First-principles data

(100)-oriented Al6 Co2 Rh1 Ru3 surface in P2/m, monoclinic, 18.6-Å-thick slab by GGA-PBE -> average DOS within approximately ±0.2 eV of the Fermi level 0.645 states/eV per atom
NaSi2N3 in Cmc21, Cd substituting for Na, 16.7% Cd by HSE -> theoretical width of the largest electronic gap close to E_F 3.025 eV, theoretical highest occupied to lowest unoccupied eigenvalue gap 0.538 eV, M_tot per cell 0.981 μB, maximum local spin moment 0.329 μB
Bi1 In1 Sb2 Te6 in Cm, monoclinic by PBE+D3(BJ) -> ΔE_f -0.2 eV atom⁻¹
C1 Si1 Zr2 in Pmc2_1, orthorhombic, neutral C on the Si site, 32-site supercell by r2SCAN+SOC -> average DOS within approximately ±0.4 eV of the Fermi level 0.305 states/eV per atom
Hf1 O4 Ti1 in P2_12_12, orthorhombic by GGA-PBEsol -> cell volume per atom 11 Å³/atom
Au2 O3 in Fdd2, orthorhombic by HSE06@PBE -> theoretical lowest direct bandgap 2.778 eV
diamond cubic Sn by GGA-PBE (remark: doubtful) -> average DOS within approximately ±0.2 eV of the Fermi level 0.065 states/eV per atom
S1 Te1 Zn2 in P-4m2, tetragonal, neutral missing Zn atom, 32-site supercell by PBE+D3 (remark: doubtful: the moment doesn't fit the electron count, so bands are partly filled on this k-mesh) -> M_tot per cell 0.572 μB, maximum local spin moment 0.217 μB
C1 Si3 in P3m1, trigonal, neutral missing C atom, 36-atom simulation cell, C-rich chemical potentials by LAK (remark: doubtful: it includes the strain energy of another functional's geometry) -> energy of formation -1.6 eV
Li2 Mo1 O6 Zr1 in R3, rhombohedral, W-for-Mo substitution, 1/4 substitution by GGA-PBEsol -> a 5.239 Å, c-axis lattice parameter 14.03 Å, mean dopant-site bond length (CN = 6) 1.931 Å, change in cell volume per atom 0.066 %
fcc Ca in Fm-3m by SevenNet-l3i5 (machine-learned potential) -> longitudinal wave velocity of the polycrystalline aggregate 3.973 km s⁻¹, polycrystalline shear wave velocity 2.137 km s⁻¹, θ_D from elastic constants 203.9 K [experimental value: longitudinal speed of sound = 4.39 km/s, transverse speed of sound = 2210 m/s (α (Cu type, fcc)), Debye temperature = 230 K (fcc, 298 K, calorimetric)]
hexagonal GaS, freestanding sheet, 4-layer slab by PBEsol+D3(BJ) -> ionisation energy 5.7 eV [experimental value: GaS (P63/mmc): ionisation energy = 6.5 eV]
(11-20)-oriented Ba1 Si2 surface in P6/mmm, hexagonal, 6.1-Å-thick slab by LDA -> mean NN distance 2.714 Å, extent of the slab's atomic coordinates along the surface normal 4.736 Å, min. internuclear distance 2.364 Å
(11-20)-oriented La1 Na1 O2 surface in R-3m, rhombohedral, 7.3-Å-thick slab by GGA-PBEsol -> mean NN distance 2.265 Å, extent of the slab's atomic coordinates along the surface normal 5.369 Å, min. internuclear distance 2.253 Å
Hf2TiC3 in I4/mmm, B substituting for C (next to 5 Hf and 1 Ti), 1 in 15 by r2SCAN+D3(BJ) -> ΔE_sub 1.5 eV
spinel Si2GeN4 by r²SCAN -> cell volume per atom 9 Å³/atom